Computed values

optB86b-vdW gives C1 N3 Ta1 Ti3 (P3m1, #156) (cell parameters taken from TaW₃CN₃) a magnetic moment of 0.08 Bohr magnetons per atom.
DFT (r2SCAN) predicts that As1 Nb1 P1 Ta1 (Pmm2, #25) (-3% (001) biaxial strain) has a density of states within about 0.2 eV of the Fermi energy of 0.129 states/eV per atom, an E(ε) − E(0) of 35.78 meV atom⁻¹ and a mean biaxial stress (tension positive) of -11.54 GPa.
OFR2 gives rock-salt TaC (Fm3̄m, #225) (uniaxial [110] strain of +4.5%) (remark: doubtful) an E(ε) − E(0) of 29.61 meV atom⁻¹.
PET-MAD-S 1.6 (machine-learned potential) predicts that kesterite Ag₂ZnSiS₄ has a c44 of 16.38 GPa, a maximum zone-centre phonon frequency ω_max of the modelled cell of 473.4 cm⁻¹, an isotropic Poisson ratio (VRH) of 0.387, an aggregate compressional wave velocity V_P of 4.360 km/s, an isotropic aggregate V_S of 1.872 km/s and an elastic-constant Debye temperature T_D of 229.0 K.
r²SCAN+D4 predicts that wurtzite CdO (+3% (101̄0) biaxial strain) has an E(ε) − E(0) of 4.975 meV atom⁻¹ and a mean biaxial stress (tension positive) of 1.767 GPa.
DFT (PBEsol) gives In2HfN3 (P-3m1) (remark: doubtful: two programs disagree under PBEsol) a ΔE_f of -0.38 eV atom⁻¹.
GFN1-xTB (tight binding) predicts that C4 Si3 Ti1 (Pmm2, #25) (+1% (001) biaxial strain, out-of-plane dimension fixed) has an E(ε) − E(0) of 2.902 meV atom⁻¹ and a mean biaxial stress (tension positive) of 4.021 GPa.
SevenNet-0 (machine-learned potential) predicts that Ti2CuPdAl2 (C2/m) (on the lattice of Zr2CuPdAl2) has a frequency of the lowest Γ-point optical mode (negative values denote imaginary frequencies) of 52.22 cm⁻¹.